Simulation summary

crystal & space group & case & functional & result \\
\hline
α-Sb2Te3 & - & Re dopant on a Sb site, 1 in 14 & r2SCAN+rVV10 & a-axis length 4.266 angstrom; unit cell dimension c 30.65 angstrom; ⟨dNN⟩ (dopant site, 6-fold coordination) 2.739 angstrom; relative variation of the volume per atom -1.807 % \\
PdPtSn & P-62m, hexagonal & Al dopant on a Sn site (next to 6 Pd and 3 Pt), 1 in 9 & r2SCAN meta-GGA & a-axis length 7.116 angstrom; unit cell dimension c 3.543 angstrom; ⟨dNN⟩ (dopant site, 9-fold coordination) 2.655 angstrom; relative variation of the volume per atom -0.642 % \\
Sr2AuGa4Ge3 & P-4m2, tetragonal & Hg dopant on an Au site, 1 in 4 & r2SCAN meta-GGA & a-axis length 4.650 angstrom; unit cell dimension c 10.11 angstrom; ⟨dNN⟩ (dopant site, 4-fold coordination) 2.731 angstrom; relative variation of the volume per atom 0.658 % \\
IrRhIn2 & Fm-3m, cubic & - & r2SCAN meta-GGA & a-axis length 6.430 angstrom; theoretical density 13.11 g cm⁻³; mean nearest-neighbour (NN) spacing 2.784 angstrom; shortest interatomic contact 2.784 angstrom \\
TiTaPtAl3 & Amm2, orthorhombic & Au dopant on a Pt site, 1 in 6 & r2SCAN meta-GGA & a-axis length 3.885 angstrom; b lattice parameter 3.889 angstrom; unit cell dimension c 12.44 angstrom; ⟨dNN⟩ (dopant site, 12-fold coordination) 2.833 angstrom; relative variation of the volume per atom 0.484 % \\
Ti4AuSiN2 & P-6m2 & - & r2SCAN meta-GGA & a-axis length 3.010 angstrom; unit cell dimension c 13.10 angstrom \\
Rh6NiAl5 & Cmmm, orthorhombic & Ge dopant on an Al site (site 1 of 3), 1 in 15 & DFT (PBEsol) & a-axis length 4.182 angstrom; b lattice parameter 12.56 angstrom; unit cell dimension c 5.927 angstrom; ⟨dNN⟩ (dopant site, 8-fold coordination) 2.542 angstrom; relative variation of the volume per atom 0.151 % \\
TiTaCu & P4/nmm, tetragonal & - & r2SCAN meta-GGA & a-axis length 3.203 angstrom; unit cell dimension c 9.048 angstrom \\
Zr4NbZn5 & P4/mmm, tetragonal & - & r2SCAN meta-GGA & a-axis length 3.373 angstrom; unit cell dimension c 15.71 angstrom; theoretical density 7.292 g cm⁻³; mean nearest-neighbour (NN) spacing 2.844 angstrom; shortest interatomic contact 2.761 angstrom \\
Sc3In2Se6 & - & film, in (010) orientation,, about 12 Å thick (on the ordered crystal's own axes) & DFT (PBEsol) & a-axis length 6.658 angstrom; b lattice parameter 7.429 angstrom; mean nearest-neighbour (NN) spacing 2.659 angstrom; height difference Δz between the highest and lowest atoms 9.978 angstrom \\
Sn2GeSi & P63mc, hexagonal & - & r2SCAN meta-GGA & a-axis length 4.257 angstrom; unit cell dimension c 14.28 angstrom \\
Mg6AuBi2 & P-62m, hexagonal & - & r2SCAN meta-GGA & a-axis length 7.635 angstrom; unit cell dimension c 4.163 angstrom \\